Simulation summary

According to r2SCAN on a learned potential's geometries, an additional F atom in a-Al60Ti40 (mean across supercells) (remark: the chain of hops may not join up in DFT; a learned potential made the glass) has a mean hop length along the easiest endless path of 1.6 Å.